| compound | case | theory | remark | result |
|---|---|---|---|---|
| gaseous OsO | name: osmium monoxide | PBE0-D3(BJ)//ωB97X-D3(BJ) | not checked against measurements; a ground state's spin is unsure; lacks the spin-orbit correction; this method's vertical and adiabatic electronic energies are in an impossible order, so at least one is poor | EA (adiabatic) 2.04 eV |
| gaseous MgCp(tBu) | name: (tert-butyl)(cyclopentadienyl)magnesium | PBE0-D3(BJ)//ωB97X-D3(BJ) | not checked against measurements; the ion is at best metastable | EA (adiabatic) 0.11 eV; VDE of the anion 0.58 eV |